* orthorhombic V2B3 (Cmcm): DFT (r2SCAN) magnetic moment 0.0 μ_B/atom
* orthorhombic Ru2Ba3LiO9(001) surface (Cmcm): DFT (r2SCAN) WF 4.1 eV
* MgHgZn2Se4 (I-4): r²SCAN+rVV10 ΔE_f -0.8 eV/atom
* Sr6YRh(BO3)6 (R-3): DFT (r2SCAN) ΔE_f -3.0 eV/atom
* cubic ordered AlSb0.75As0.25 (P-43m): DD-r²SCANH with spin-orbit coupling energy by which the lowest direct gap exceeds the band gap with the DD-r2SCANH functional 0.15 eV
* half-Heusler PtMnSb: DFT (r2SCAN) highest magnetic moment on any atom 4.13 μ_B, magnetic polarization J 0.81 T, magnitude of the spin polarization at the Fermi level 43 %, ferromagnetic stabilization energy relative to the lowest competing magnetic order 123 meV per magnetic atom [observed: ordered moment = 4.02 μB (half-Heusler, for Mn, spin moment only, XMCD sum rules), saturation magnetisation = 0.691 T (bulk value, approximate)]
* tetragonal Pt2NiCo (P4/mmm): DFT (r2SCAN) V/N 13 Å3/atom
* orthorhombic CoFe5 (Cmmm): DFT (r2SCAN) elongation of the equilibrium crystal habit 1.02, equilibrium crystal shape (ECS) flatness 1.01, area-weighted mean surface energy from the Wulff construction 2.668 J/m^2, formation energy of a 5-nanometer particle 0.151 eV/atom, equilibrium crystal shape (ECS) sphericity Ψ 0.98